DFT results

Crystal  Symmetry  Method  Result  experimental value
Sc2Fe3Al  P6_3/mmc  r²SCAN  calculated density 5.16 g/cm3; energy relative to competing phases 9 meV per atom; E_coh per atom 4.53 eV atom⁻¹; electronic density of states at the Fermi level N(E_F) 0.67 per eV per atom  -
Cs3LaBi2O6  P-3m1  r2SCAN+rVV10  calculated density 6.20 g/cm3; energy relative to competing phases -27 meV per atom; E_coh per atom 4.41 eV atom⁻¹  -
Y2PbTe  R-3m  r2SCAN+rVV10  calculated density 7.05 g/cm3; energy relative to competing phases 16 meV per atom; E_coh per atom 4.78 eV atom⁻¹; electronic density of states at the Fermi level N(E_F) 0.16 per eV per atom  -
SrGa2As2O7  R32  r²SCAN  calculated density 4.18 g/cm3; energy relative to competing phases 10 meV per atom; E_coh per atom 4.77 eV atom⁻¹  -
SrFeSbO5  Pbam  r2SCAN+U  calculated density 5.42 g/cm3; energy relative to competing phases 68 meV per atom  -
CuMgInTe3  C2221  r2SCAN+rVV10  calculated density 5.23 g/cm3; energy relative to competing phases 17 meV per atom; E_coh per atom 3.23 eV atom⁻¹  -
Sn3Te4  R-3m  r2SCAN+rVV10  calculated density 6.47 g/cm3; energy relative to competing phases -1 meV per atom; E_coh per atom 3.17 eV atom⁻¹; electronic density of states at the Fermi level N(E_F) 0.48 per eV per atom  -
Ag2ZnSnTe4  I-4  r²SCAN  calculated density 5.87 g/cm3; energy relative to competing phases -11 meV per atom; E_coh per atom 2.72 eV atom⁻¹  -
Cu2B2TeS3  C2  r²SCAN  calculated density 4.90 g/cm3; energy relative to competing phases 119 meV per atom; E_coh per atom 4.15 eV atom⁻¹  -
La4MgMo2O12  C2/m  r²SCAN  calculated density 5.76 g/cm3; energy relative to competing phases 96 meV per atom; E_coh per atom 6.38 eV atom⁻¹  -
BiSc4Te3  I4/mmm  r²SCAN  calculated density 6.19 g/cm3; energy relative to competing phases 60 meV per atom; E_coh per atom 4.32 eV atom⁻¹; electronic density of states at the Fermi level N(E_F) 0.64 per eV per atom  -
TiFeNi6  P4/mmm  r²SCAN  calculated density 8.50 g/cm3; energy relative to competing phases 36 meV per atom; E_coh per atom 4.92 eV atom⁻¹; electronic density of states at the Fermi level N(E_F) 0.59 per eV per atom  -
padmaite (BiPdSe)  -  r2SCAN+rVV10  calculated density 9.67 g/cm3; energy relative to competing phases -31 meV per atom; E_coh per atom 3.63 eV atom⁻¹; electronic density of states at the Fermi level N(E_F) 0.392 per eV per atom  density 9.86 g/cm³ (padmaite, calculated from X-ray cell)
C36 Laves phase MgNi2  -  r2SCAN+rVV10  calculated density 6.19 g/cm3; energy relative to competing phases -67 meV per atom; E_coh per atom 4.03 eV atom⁻¹; electronic density of states at the Fermi level N(E_F) 0.75 per eV per atom  -
Sc10In3Te3  P-62m  r2SCAN+rVV10  calculated density 5.34 g/cm3; energy relative to competing phases 29 meV per atom; E_coh per atom 4.36 eV atom⁻¹; electronic density of states at the Fermi level N(E_F) 0.49 per eV per atom  -
La4CO3  Cmmm  r²SCAN  calculated density 7.07 g/cm3; energy relative to competing phases 7 meV per atom; E_coh per atom 6.38 eV atom⁻¹; electronic density of states at the Fermi level N(E_F) 0.32 per eV per atom  -
NdGaTe2  R-3m  r2SCAN+rVV10  calculated density 6.04 g/cm3; energy relative to competing phases 121 meV per atom  -
Sr2Ti3O8  Cmmm  r²SCAN  calculated density 4.89 g/cm3; energy relative to competing phases 39 meV per atom; E_coh per atom 6.49 eV atom⁻¹  -
CaSb2Te4  R-3m  r2SCAN+rVV10  calculated density 5.72 g/cm3; energy relative to competing phases 39 meV per atom; E_coh per atom 3.15 eV atom⁻¹  -
Sb2Se3  R-3m  HSE06+D3  calculated density 6.27 g/cm3; energy relative to competing phases 21 meV per atom  Sb2Se3 (Pnma): density 5.81 g/cm³ (300 K)
Ca2Cu6P5  I4/mmm  r²SCAN  calculated density 5.27 g/cm3; energy relative to competing phases 1 meV per atom; E_coh per atom 3.98 eV atom⁻¹; electronic density of states at the Fermi level N(E_F) 0.17 per eV per atom  -
chalcopyrite CuGaSe2  I-42d  r²SCAN  calculated density 5.54 g/cm3; energy relative to competing phases -42 meV per atom; E_coh per atom 3.52 eV atom⁻¹  density 5.56 g/cm³ (chalcopyrite), cohesive energy 3.456 eV per atom (heat of atomization)
Ba2Sn3O8  C2/m  r²SCAN  calculated density 5.98 g/cm3; energy relative to competing phases 46 meV per atom; E_coh per atom 5.09 eV atom⁻¹  -
AuTl8  I4/mmm  GGA-PBEsol  calculated density 12.31 g/cm3; energy relative to competing phases 38 meV per atom; electronic density of states at the Fermi level N(E_F) 0.56 per eV per atom  -
MnGe2Se4  R-3m  r²SCAN  calculated density 5.44 g/cm3; energy relative to competing phases 57 meV per atom; E_coh per atom 3.43 eV atom⁻¹; electronic density of states at the Fermi level N(E_F) 0.25 per eV per atom  -
Cd4TeSe3  I-42m  r2SCAN+rVV10  calculated density 5.66 g/cm3; energy relative to competing phases 8 meV per atom; E_coh per atom 2.66 eV atom⁻¹  -
GaPO4  F-43m  GGA-PBEsol  calculated density 2.42 g/cm3; energy relative to competing phases 76 meV per atom  GaPO4 (P3121): density 3.57 g/cm³
Sr2Cu2ZrSe5  C2/m  r2SCAN+rVV10  calculated density 5.69 g/cm3; energy relative to competing phases -2 meV per atom; E_coh per atom 4.65 eV atom⁻¹  -
CaRhAl  Pbcm  r²SCAN  calculated density 4.66 g/cm3; energy relative to competing phases 55 meV per atom; E_coh per atom 4.43 eV atom⁻¹; electronic density of states at the Fermi level N(E_F) 0.52 per eV per atom  -
Sr2DyMoO6  P21/c  HSE06  calculated density 6.36 g/cm3; energy relative to competing phases 4 meV per atom  -
Zn2TeS  I-42d  r²SCAN  calculated density 5.09 g/cm3; energy relative to competing phases 39 meV per atom; E_coh per atom 2.77 eV atom⁻¹  -
CaTa2Ru3  P4/mmm  r²SCAN  calculated density 11.38 g/cm3; energy relative to competing phases -5 meV per atom; E_coh per atom 6.49 eV atom⁻¹; electronic density of states at the Fermi level N(E_F) 0.28 per eV per atom  -